{"compound": "the reactant complex of the gas-phase protolysis Zr(OH)F3 + H2O → Zr(OH)2F2 + HF", "system": "singlet", "method": "ωB97X-D3(BJ)", "Zr-F distance (bond that the reaction breaks) [Å]": 1.94, "Zr-F Mayer bond order (bond that the reaction breaks)": 0.82, "H-O distance (bond that the reaction breaks) [Å]": 0.97, "H-O Mayer bond order (bond that the reaction breaks)": 0.96, "Zr-O distance (bond that the reaction forms) [Å]": 2.41, "Zr-O Mayer bond order (bond that the reaction forms)": 0.26}